amorphous SiO2 with 4.1 F per nm², reaction BuSH → SBu* + H* (by S-H scission, opening one of the surface's Si-O bonds; BuSH = butanethiol), 1.45 nm² cell, gas at 10 Pa; transition-state theory on optB88-vdW//r2SCAN+rVV10 (remark: r2SCAN+rVV10 missed its lab check on sticking probabilities; an unconfirmed saddle; one patch of a glass that a learned potential made; the slab has a lower form; with estimated vibrations); Arrhenius activation energy of the reaction from the adsorbed state (250 °C) 1.72 eV; log10 of the rate constant of the reaction from the adsorbed state in s⁻¹ (250 °C) -4.1; log10 of the reverse rate constant in s⁻¹ (250 °C) 1.5; log10 of the forward rate per site in s⁻¹, ignoring the reverse reaction (250 °C) -9.6
disordered RuO₂/Ru(0001) with 3.8 OH nm⁻², a stand-in for ruthenium's native oxide, reaction Ru(tmm)(CO)3 → Ru(tmm)(CO)2* + CO (Ru(tmm)(CO)3 = tricarbonyl(trimethylenemethane)ruthenium), 1.57 nm² surface unit cell, gas-phase pressure of 10 Pa; transition-state theory on optB88-vdW//r2SCAN+rVV10 (remark: r2SCAN+rVV10 missed its lab check on sticking probabilities; includes a change of the surface's moments; its electronic state is in doubt; one patch of a glass that a learned potential made; other bonds change too; the adsorbed molecule has a nearly broken bond; with estimated vibrations); Arrhenius activation energy of the reaction from the adsorbed state (250 °C) 1.05 eV; log10 of the rate constant of the reaction from the adsorbed state in s⁻¹ (250 °C) 4.4